bare ruthenium(0001), ethanethiol adsorbed, cell footprint 1.01 nm² by r2SCAN+rVV10 → shortest distance from the molecule's S to the surface's Ru 2.30 Å, net Bader charge of the adsorbed molecule 0.01 e